WZnO4 (P2/c), on the r2SCAN structure
functional: DD-r²SCANH with spin-orbit coupling
theoretical smallest direct band-gap energy Eg,dir: 5.07 eV

lanthanum orthoferrite (FeLaO3)
functional: r²SCAN0
theoretical smallest direct band-gap energy Eg,dir: 5.11 eV

CaI2 (P-3m1)
functional: r²SCANh
theoretical smallest direct band-gap energy Eg,dir: 5.46 eV

PbF2 (Fm-3m)
functional: HSE06
theoretical smallest direct band-gap energy Eg,dir: 5.87 eV
expt.: band gap 5.0 eV (cubic)

zinc-blende CdSe (F-43m)
functional: rVV10
theoretical smallest direct band-gap energy Eg,dir: 0.19 eV
expt.: band gap 1.7 eV (zincblende, 300 K)

Nb3Se5Cl7 (P2_1/m), on the r2SCAN+rVV10 structure
functional: G0W0 from PBE
theoretical smallest direct band-gap energy Eg,dir: 2.04 eV
expt.: band gap 1.49 eV (monoclinic, 300 K)

CaNb2O6 (Pbcn)
functional: B3LYP
theoretical smallest direct band-gap energy Eg,dir: 5.70 eV

Ta4Ba5O15 (P-3m1), on the r2SCAN structure
functional: QSGW
theoretical smallest direct band-gap energy Eg,dir: 6.15 eV